According to GGA-PBEsol, Pt2Ni2GeSi (P4mm) has a D(E) averaged from about 0.4 eV below to about 0.4 eV above EF of 0.198 states/eV per atom.
According to GGA-PBEsol, Pt2Mg3In (Pn-3m) (remark: doubtful) has a D(E) averaged from about 0.4 eV below to about 0.4 eV above EF of 0.391 states/eV per atom and a mixing energy relative to PtIn2 and PtMg2 in the Fm-3m structure of -22.48 meV per atom.
According to r²SCAN, TaNb3V4Al4 (Pmm2) (+1% biaxial strain in the (001) plane, other dimensions held) has a D(E) averaged from about 0.4 eV below to about 0.4 eV above EF of 0.828 states/eV per atom, a ΔE vs. the undeformed cell of 3.849 meV per atom and an average in-plane stress (tensile positive) of 3.862 GPa.
At the r²SCAN level, La6Pb3O2 (I4/mmm) (on the lattice of La6Sn3O2) shows a D(E) averaged from about 0.4 eV below to about 0.4 eV above EF of 0.493 states/eV per atom.
At the rVV10 level, Nb2SiGeSe2 (P-4m2) shows a D(E) averaged from about 0.4 eV below to about 0.4 eV above EF of 0.482 states/eV per atom and a highest Γ-point phonon frequency of the simulation cell of 410.6 cm^-1.
At the HISS+SOC level, TaSe2 (P-6m2) (-3% biaxial strain in the (0001) plane) shows a D(E) averaged from about 0.4 eV below to about 0.4 eV above EF of 0.440 states/eV per atom.
According to HSE, HfTa2C2 (Immm) has a D(E) averaged from about 0.4 eV below to about 0.4 eV above EF of 0.244 states/eV per atom and a highest Γ-point phonon frequency of the simulation cell of 734.0 cm^-1.
At the GGA-PBEsol level, LaAgIn5 (P4/mmm) shows a D(E) averaged from about 0.4 eV below to about 0.4 eV above EF of 0.434 states/eV per atom.
At the GGA-PBEsol level, Hf2VRh9 (P-3m1) shows a D(E) averaged from about 0.4 eV below to about 0.4 eV above EF of 0.818 states/eV per atom, a Hill-averaged shear modulus GH of 140.7 GPa, a Young's modulus E in the Hill approximation of 357.1 GPa, a highest Γ-point phonon frequency of the simulation cell of 255.2 cm^-1, a mixing energy relative to VRh3 and HfRh3 in the Pm-3m structure of 8.797 meV per atom and a Poisson's ratio νH in the Hill approximation of 0.269.
At the PBEsol+SOC level, Mn4Rh4BiSb3 (P-43m) shows a D(E) averaged from about 0.4 eV below to about 0.4 eV above EF of 0.643 states/eV per atom, a largest on-site spin moment of 3.498 μB and a max. abs. orbital moment on a single atom of 0.043 μB.
According to OFR2, V3Re (Cmmm) has a D(E) averaged from about 0.4 eV below to about 0.4 eV above EF of 0.902 states/eV per atom.
At the GGA-PBEsol level, Zr4W (P-1) shows a D(E) averaged from about 0.4 eV below to about 0.4 eV above EF of 1.264 states/eV per atom.